[r²SCAN] Rh9HfSc2 (P4/mmm): hyperbolic bandwidth = 0.00 eV, avg. Im ε_inter for λ from 800 to 2500 nm = 56
[r²SCAN] NiFe5 (P4/mmm): hyperbolic bandwidth = 0.00 eV, avg. Im ε_inter for λ from 800 to 2500 nm = 21
[r²SCAN] Ga4Zn2Ag5 (C2/m): hyperbolic bandwidth = 0.00 eV, avg. Im ε_inter for λ from 800 to 2500 nm = 63
[r²SCAN] SnPd6Ca5 (Immm): hyperbolic bandwidth = 0.00 eV, avg. Im ε_inter for λ from 800 to 2500 nm = 40
[r²SCAN] Zn4SrBa (Immm): hyperbolic bandwidth = 0.00 eV, avg. Im ε_inter for λ from 800 to 2500 nm = 34
[r²SCAN+rVV10] Ba4AuZn (P4/mmm): hyperbolic bandwidth = 0.00 eV, avg. Im ε_inter for λ from 800 to 2500 nm = 24
[r²SCAN+rVV10] PtSr2Br (P21/m): hyperbolic bandwidth = 0.42 eV, avg. Im ε_inter for λ from 800 to 2500 nm = 8.7
[r²SCAN] Zn6Au3Ca2 (P-62m): hyperbolic bandwidth = 0.00 eV, avg. Im ε_inter for λ from 800 to 2500 nm = 57